Computed values

Calculations on Ga2SiTe (I-42d) with DFT (r2SCAN) yield a ρ_calc of 4.75 g/cm3, a ΔE vs. competing phases of 24 meV per atom and a cohesive energy of 3.35 eV per atom.
With r2SCAN+rVV10, we obtain for K2Hg2NiBr8 (C2/m) a ρ_calc of 5.15 g/cm3, a ΔE vs. competing phases of 69 meV per atom and a cohesive energy of 2.51 eV per atom.
With DFT (r2SCAN), we obtain for Ni21Ga2B6 (Fm-3m) a ρ_calc of 8.56 g/cm3, a ΔE vs. competing phases of -10 meV per atom, a cohesive energy of 5.11 eV per atom and a Fermi-level density of states of 0.53 per eV per atom.
With DFT (r2SCAN), we obtain for NbFeP (Pnma) a ρ_calc of 7.91 g/cm3, a ΔE vs. competing phases of -49 meV per atom, a cohesive energy of 5.61 eV per atom and a Fermi-level density of states of 0.26 per eV per atom.
With B3LYP, we obtain for Mg7CdZn16As16 (C2/m) a ρ_calc of 5.17 g/cm3 and a ΔE vs. competing phases of 58 meV per atom.
With vdW-DF3-opt2, we obtain for 3R-TaS2 a ρ_calc of 7.07 g/cm3, a ΔE vs. competing phases of -3 meV per atom and a Fermi-level density of states of 0.79 per eV per atom. Measurements on TaS2 (trigonal) find a density of 7.16 g/cm³ (powder, x-ray diffraction).
Calculations on La2Ni4Ge3As (P4mm) with DFT (r2SCAN) yield a ρ_calc of 7.74 g/cm3, a ΔE vs. competing phases of 43 meV per atom, a cohesive energy of 4.86 eV per atom and a Fermi-level density of states of 0.65 per eV per atom.
With r2SCAN+rVV10, we obtain for Ga16Ge32Sb16Cl (P2) (without spin polarization) a ρ_calc of 5.39 g/cm3, a cohesive energy of 3.42 eV per atom and a Fermi-level density of states of 0.103 per eV per atom.
Calculations on Hf3Nb2Ga3 (P63/mcm) with DFT (r2SCAN) yield a ρ_calc of 10.52 g/cm3, a ΔE vs. competing phases of -60 meV per atom, a cohesive energy of 5.59 eV per atom and a Fermi-level density of states of 0.36 per eV per atom.
Calculations on Ga7AlO12 (P-1) with DFT (r2SCAN) yield a ρ_calc of 5.68 g/cm3, a ΔE vs. competing phases of 2 meV per atom and a cohesive energy of 5.12 eV per atom.
Calculations on pyrite-type CdSe2 with r2SCAN+rVV10 yield a ρ_calc of 6.14 g/cm3, a ΔE vs. competing phases of 18 meV per atom and a cohesive energy of 2.71 eV per atom.
Calculations on LaRhGe2 (Cmcm) with DFT (r2SCAN) yield a ρ_calc of 7.77 g/cm3, a ΔE vs. competing phases of -13 meV per atom, a cohesive energy of 5.21 eV per atom and a Fermi-level density of states of 0.44 per eV per atom.
Calculations on Hg4Se3S (Pmn21) with r2SCAN+rVV10 yield a ρ_calc of 7.91 g/cm3, a ΔE vs. competing phases of 34 meV per atom, a cohesive energy of 1.99 eV per atom and a Fermi-level density of states of 0.01 per eV per atom.
With r2SCAN+rVV10, we obtain for Sm2Te3 (Pnma) a ρ_calc of 7.23 g/cm3 and a ΔE vs. competing phases of -67 meV per atom. Experiment gives it a density of 7.31 g/cm³ (orthorhombic).
With vdW-DF-cx, we obtain for Ba2CuCd (P63/mmc) a ρ_calc of 4.91 g/cm3 and a Fermi-level density of states of 0.94 per eV per atom.
Calculations on Co10SnB3 (Fm-3m) with DFT (r2SCAN) yield a ρ_calc of 8.59 g/cm3, a ΔE vs. competing phases of 81 meV per atom, a cohesive energy of 4.98 eV per atom and a Fermi-level density of states of 0.96 per eV per atom.
With DFT (r2SCAN), we obtain for Ti7GeV16O56 (R-3) a ρ_calc of 2.87 g/cm3, a ΔE vs. competing phases of 2 meV per atom and a cohesive energy of 6.07 eV per atom.
Calculations on Sr4Cu2O7 (C2/m) with DFT (r2SCAN) yield a ρ_calc of 5.46 g/cm3, a ΔE vs. competing phases of 38 meV per atom, a cohesive energy of 4.84 eV per atom and a Fermi-level density of states of 0.13 per eV per atom.
Calculations on Zn16TcSi15O48 (P1) with DFT (r2SCAN) yield a ρ_calc of 4.37 g/cm3, a ΔE vs. competing phases of 57 meV per atom and a cohesive energy of 5.33 eV per atom.
Calculations on Y2Zr2N3 (C2/m) with DFT (r2SCAN) yield a ρ_calc of 6.24 g/cm3, a ΔE vs. competing phases of 88 meV per atom and a Fermi-level density of states of 0.39 per eV per atom.
Calculations on Cs2PbO2 (P-1) with r2SCAN+rVV10 yield a ρ_calc of 6.04 g/cm3, a ΔE vs. competing phases of -15 meV per atom and a cohesive energy of 3.48 eV per atom.
Calculations on L12 CoNi3 with DFT (r2SCAN) yield a ρ_calc of 9.16 g/cm3, a ΔE vs. competing phases of 29 meV per atom, a cohesive energy of 4.66 eV per atom and a Fermi-level density of states of 1.27 per eV per atom.
Calculations on YRhGe2 (Immm) with DFT (r2SCAN) yield a ρ_calc of 7.44 g/cm3, a ΔE vs. competing phases of -13 meV per atom, a cohesive energy of 5.23 eV per atom and a Fermi-level density of states of 0.25 per eV per atom.
Calculations on Y6Sb5Se (C2/m) with DFT (r2SCAN) yield a ρ_calc of 5.84 g/cm3, a ΔE vs. competing phases of -6 meV per atom, a cohesive energy of 4.85 eV per atom and a Fermi-level density of states of 0.19 per eV per atom.
With DFT (r2SCAN), we obtain for CoHf24Ta24N24 (Fmm2) (without spin polarization) a ρ_calc of 14.58 g/cm3, a cohesive energy of 7.49 eV per atom and a Fermi-level density of states of 0.502 per eV per atom.
With r2SCAN+U, we obtain for Ba24RuV7O40 (I-4m2) a ρ_calc of 5.78 g/cm3 and a ΔE vs. competing phases of 56 meV per atom.
With DFT (r2SCAN), we obtain for BaPd2GeAs (I4/mmm) a ρ_calc of 7.84 g/cm3, a ΔE vs. competing phases of 53 meV per atom, a cohesive energy of 4.18 eV per atom and a Fermi-level density of states of 0.38 per eV per atom.
Calculations on alpha-Bi2O3 with DFT (r2SCAN) yield a ρ_calc of 9.27 g/cm3, a ΔE vs. competing phases of -44 meV per atom and a cohesive energy of 3.90 eV per atom. Experiment gives it a density of 9.39 g/cm³ (α) and a cohesive energy of 1735.6 kJ/mol (298 K, standard enthalpy of atomisation).
Calculations on SnO (Pmn21) with r2SCAN+rVV10 yield a ρ_calc of 5.88 g/cm3, a ΔE vs. competing phases of 130 meV per atom and a cohesive energy of 4.49 eV per atom. Experimentally, SnO (P4/nmm) has a cohesive energy of 837.1 kJ/mol (enthalpy of atomisation at 298.15 K). Experimentally, SnO (tetragonal, P4/nmm) has a density of 6.45 g/cm³ (298 K).
With DFT (r2SCAN), we obtain for Sc6FeAs2 (P-62m) a ρ_calc of 4.39 g/cm3, a ΔE vs. competing phases of 24 meV per atom, a cohesive energy of 4.58 eV per atom and a Fermi-level density of states of 0.77 per eV per atom.
With r2SCAN+rVV10, we obtain for Sc5AsTe5 (C2/m) a ρ_calc of 5.42 g/cm3, a ΔE vs. competing phases of 45 meV per atom, a cohesive energy of 4.76 eV per atom and a Fermi-level density of states of 0.44 per eV per atom.
Calculations on Ca2ZnBi2 (Cmc21) with r2SCAN+rVV10 yield a ρ_calc of 6.42 g/cm3, a ΔE vs. competing phases of 8 meV per atom and a cohesive energy of 3.03 eV per atom.